PBE+D3(BJ) predicts that a sheet of ZrSnS2Se2 (space group P2/m) (2 layers) has a cleavage energy of 0.39 J m⁻². LDA predicts that a sheet of 3R-MoS2 (space group R3m) (3 layers) has a cleavage energy of 0.21 J m⁻². SevenNet-0+D3(BJ) (machine-learned potential) gives a two-dimensional (2D) nanosheet of trigonal Mo2ZrO8 (space group P-3m1) (2 layers) a cleavage energy of 0.47 J m⁻². LDA gives a two-dimensional (2D) nanosheet of rhombohedral Bi3Se4 (space group R-3m) (2 layers) a cleavage energy of 0.27 J m⁻². PBE+D3(BJ) gives a sheet of HfSnS2Se2 (space group C2/m) (1 layer) a cleavage energy of 0.35 J m⁻². PBE+D3(BJ) gives a two-dimensional (2D) nanosheet of monoclinic WTaS2Se2 (space group Pm) (1 layer) a cleavage energy of 0.58 J m⁻². PET-OMat-S+D3(BJ) (machine-learned potential) predicts that a two-dimensional (2D) nanosheet of 3R-MoSe2 (space group R3m) (4 layers) has a cleavage energy of 0.54 J m⁻². PBE+D3(BJ) predicts that a sheet of CoSe (space group P4/nmm) (1 layer) has a cleavage energy of 0.68 J m⁻². PBE+D3(BJ) predicts that a two-dimensional (2D) nanosheet of tetragonal LiO4I (space group I4_1/a) (5 layers) has a cleavage energy of 0.34 J m⁻². PBE+D3(BJ) gives a two-dimensional (2D) nanosheet of monoclinic PtTaS3Se (space group Pm) (1 layer) a cleavage energy of 0.51 J m⁻². PBE+D3(BJ) gives a two-dimensional (2D) nanosheet of rhombohedral ZrSeTe (space group R3m) (1 layer) a cleavage energy of 0.42 J m⁻². rev-vdW-DF2 predicts that a two-dimensional (2D) nanosheet of rhombohedral Tl2O (space group R-3m) (3 layers) has a cleavage energy of 0.29 J m⁻².